DFT results

Task: estimate the hybrid DFT (HSE06) result for a Ni-for-Mo substitution (NiMo) in Mo1 N1 Ta1 (P4/nmm, no. 129) (1 in 8).
Answer: density of states within about 0.4 eV of the Fermi energy 0.280 states/eV per atom

Task: estimate the TASK result for a neutral Mn-on-Nb antisite (site 4 of 5) in Nb14WMn (P4/mmm) (32-atom cell).
Answer: density of states within about 0.4 eV of the Fermi energy 1.062 states/eV per atom

Q: What does DFT (PBEsol) give for a N-for-O substitution (NO) (site 2 of 3) in huntite-type EuAl3B4O12 (1 in 24)?
A: The density of states within about 0.4 eV of the Fermi energy is 0.486 states/eV per atom, the spin polarization around the Fermi energy is 78.47 %, the total magnetic moment per cell is 11 μ_B and the largest local spin magnetic moment μ_spin is 6.091 μ_B.

Q: What does DFT (LDA) give for Hf1 Mn1 (Fd-3m, no. 227)?
A: The density of states within about 0.4 eV of the Fermi energy is 1.261 states/eV per atom.

Q: What does r2SCAN-L give for Ga1 Mg3 Sn4 (Pmmm, no. 47) (remark: doubtful)?
A: The density of states within about 0.4 eV of the Fermi energy is 0.394 states/eV per atom.

Task: estimate the DFT (r2SCAN) result for a Bi-for-vanadium substitution (Bi_V) in Pd3 V1 (Pm-3m, no. 221) (1 in 8) (remark: not the ground state).
Answer: density of states within about 0.4 eV of the Fermi energy 0.828 states/eV per atom, spin polarization around the Fermi energy 52.98 %, total magnetic moment per cell 11.34 μ_B and largest local spin magnetic moment μ_spin 1.914 μ_B

Q: What does DFT (r2SCAN) give for Au2SeSO8 (P-4) (remark: doubtful: the average over energy may be far from the value at the Fermi level itself, and can even change the other way)?
A: The density of states within about 0.4 eV of the Fermi energy is 0.439 states/eV per atom.

Task: estimate the optB86b-vdW result for Ir3 La2 Mn1 (R-3m, no. 166).
Answer: density of states within about 0.4 eV of the Fermi energy 0.714 states/eV per atom, spin polarization around the Fermi energy -9.34 % and largest local spin magnetic moment μ_spin 2.883 μ_B

Task: estimate the HSE06+D3(BJ) result for 1T-NbS2 (P-3m1, no. 164).
Answer: density of states within about 0.4 eV of the Fermi energy 0.401 states/eV per atom

Task: estimate the hybrid DFT (HSE06) result for Mo substituting for V (site 1 of 2) in VSb2Se4 (P-1) (1 in 4).
Answer: density of states within about 0.4 eV of the Fermi energy 0.130 states/eV per atom, spin polarization around the Fermi energy -24.23 %, total magnetic moment per cell 11 μ_B and largest local spin magnetic moment μ_spin 2.688 μ_B

Task: estimate the TPSS result for a Si-for-Ga substitution (SiGa) in Ga1 Mg5 Sn1 (P4/mmm, no. 123) (1 in 8) (remark: doubtful).
Answer: density of states within about 0.4 eV of the Fermi energy 0.280 states/eV per atom

Task: estimate the DFT (r2SCAN) result for In1 Ir2 W1 (P4/mmm, no. 123).
Answer: density of states within about 0.4 eV of the Fermi energy 0.451 states/eV per atom

Task: estimate the DFT (r2SCAN) result for a neutral Nb-on-Zr antisite in Zr2NbSi2 (P4/mbm) (30-atom cell).
Answer: density of states within about 0.4 eV of the Fermi energy 0.429 states/eV per atom

Task: estimate the HSEsol result for a vanadium-for-Ta substitution in N4 Ta1 Ti2 Zr1 (P2/m, no. 10) (1 in 4).
Answer: density of states within about 0.4 eV of the Fermi energy 0.288 states/eV per atom, spin polarization around the Fermi energy -4.38 % and largest local spin magnetic moment μ_spin 1.936 μ_B

Q: What does HISS give for an O-for-B substitution (OB) in CrB-type NiB (8.33% O)?
A: The density of states within about 0.4 eV of the Fermi energy is 0.193 states/eV per atom.

Task: estimate the DFT (PBEsol) result for a neutral Pt vacancy in NbRh2Pt (P4/mmm) (32-atom cell).
Answer: density of states within about 0.4 eV of the Fermi energy 0.590 states/eV per atom

Task: estimate the DFT (PBEsol) result for an Al-for-Cd substitution (AlCd) (site 1 of 2) in Cd4 Se5 Sn1 (C2/m, no. 12) (1 in 12).
Answer: density of states within about 0.4 eV of the Fermi energy 0.096 states/eV per atom

Task: estimate the DFT (r2SCAN) result for Hg substituting for Al (10-fold site) in Pd7Al3 (P-1) (1 in 9).
Answer: density of states within about 0.4 eV of the Fermi energy 0.302 states/eV per atom

Task: estimate the BLYP result for a Ge-for-Si substitution (GeSi) in Al1 Na1 Si1 (P4/nmm, no. 129) (1 in 8).
Answer: density of states within about 0.4 eV of the Fermi energy 0.137 states/eV per atom

Task: estimate the DFT (PBEsol) result for Mn3Co4Pt (P-4m2) (remark: doubtful).
Answer: density of states within about 0.4 eV of the Fermi energy 1.155 states/eV per atom, spin polarization around the Fermi energy -33.98 % and largest local spin magnetic moment μ_spin 2.858 μ_B

Q: What does DFT (r2SCAN) give for a Cu-for-Ni substitution (CuNi) (site 1 of 4) in In1 Ni2 Sn1 (Pmm2, no. 25) (1 in 12) (remark: doubtful: the average over energy may be far from the value at the Fermi level itself, and can even change the other way)?
A: The density of states within about 0.4 eV of the Fermi energy is 0.467 states/eV per atom.

Task: estimate the DFT (LDA) result for a neutral vacant Zn site (VZn) in N1 Ti3 Zn2 (P4132, no. 213) (24-atom cell).
Answer: density of states within about 0.4 eV of the Fermi energy 0.966 states/eV per atom

Task: estimate the HISS result for As3 Ti4 (I-43d, no. 220).
Answer: density of states within about 0.4 eV of the Fermi energy 0.569 states/eV per atom

Q: What does DFT (PBEsol) give for neutral In on the Ag site (InAg) (site 2 of 5) in Ag14 In1 Sn1 (P4/mmm, no. 123) (32-atom cell)?
A: The density of states within about 0.4 eV of the Fermi energy is 0.295 states/eV per atom.

Q: What does hybrid DFT (HSE06) give for Co1 Ir1 Ni1 Pd1 Si2 (Pmm2, no. 25)?
A: The density of states within about 0.4 eV of the Fermi energy is 0.432 states/eV per atom and the mixing enthalpy with respect to P4mm IrPdNi2Si2 and P4mm IrPdCo2Si2 is 110.4 meV atom⁻¹.

Q: What does HSEsol give for a Ru-for-Rh substitution (RuRh) in Ag2 Rh1 Sr5 (P-1, no. 2) (1 in 4)?
A: The density of states within about 0.4 eV of the Fermi energy is 0.516 states/eV per atom.

Q: What does hybrid DFT (HSE06) give for As1 Ga1 Ni5 (P4/mmm, no. 123)?
A: The density of states within about 0.4 eV of the Fermi energy is 0.161 states/eV per atom.

Q: What does optB86b-vdW give for an In-for-Sb substitution (InSb) in Rh7 Sb6 Yb4 (Im-3m, no. 229) (1 in 24)?
A: The density of states within about 0.4 eV of the Fermi energy is 0.403 states/eV per atom.

Q: What does DFT (LDA) give for Ag10FeCu5 (P4mm) (middle pair)?
A: The density of states within about 0.4 eV of the Fermi energy is 0.460 states/eV per atom, the spin polarization around the Fermi energy is -38.97 %, the total magnetic moment per cell is 5.444 μ_B and the largest local spin magnetic moment μ_spin is 2.866 μ_B.

Q: What does mBEEF give for a neutral Ti vacancy in TiRuAl5 (P4/mmm) (28-atom cell)?
A: The density of states within about 0.4 eV of the Fermi energy is 0.368 states/eV per atom.

Q: What does rVV10 give for neutral Se on the Nb site (SeNb) in Nb1 Ni2 Se1 Te2 (P-1, no. 2) (36-atom cell)?
A: The density of states within about 0.4 eV of the Fermi energy is 0.687 states/eV per atom.

Q: What does optB88-vdW give for Au3InBi2 (C2/m) (remark: doubtful)?
A: The density of states within about 0.4 eV of the Fermi energy is 0.316 states/eV per atom.